| Compound | System | Functional | Remark | Transition level above valence band of amorphous Si3N4 (+1/0) [eV] |
|---|---|---|---|---|
| Si dangling bond (backed by three N) near the interface of SiO2 on Si3N4 | 6.8 Å into the amorphous Si3N4 from interface 1 | HSE06 | one site in one model; a metastable level; the glass itself may hold the carrier; a nearby site is lower; a lower state of another sort isn't counted; this method missed its lab check | 3.66 |